| compound | space group | system | functional | remark | result |
|---|---|---|---|---|---|
| SrZnO2 | No. 63 | - | r2SCAN | - | formation energy from the elements -2.32 eV atom⁻¹ |
| LiGaSi | F-43m | (110) surface, 22.6 Å film | HISS | doubtful: it includes the strain energy of another functional's geometry | surface energy 1.04 J/m² |
| V2Cr3 | No. 139 | Ta_V center, 1-in-10 replacement | HISS | - | near-Fermi-level density of states (DOS, window half-width ≈ 0.4 eV) 0.528 states/eV per atom |
| Pb2CdTe3 | Immm | - | r2SCAN | - | a 4.497 Å; b 6.464 Å; c 13.47 Å; mass density 7.716 g/cm^3; mean distance to the closest neighbouring atom 3.118 Å; average bond length from Te to its 6 closest atoms 3.198 Å |